- [Fe(C2H6O2)(H2O)4]³⁺ dissolved in water, octahedral, sextet, ligand bound by 2 alcohol OH, protonated at coordinated alcohol O ×2; ligand, in any protonation state: ethylene glycol: ωB97M-V/SMD//B3LYP-D4 with no outer waters lowest Wiberg bond order from Fe to the ligand's alcohol OH 0.26, highest Wiberg bond order from Fe to the ligand's alcohol OH 0.28, min. Fe–O(aqua) Wiberg bond order (WBO) 0.26, highest WBI among the Fe–H2O bonds 0.28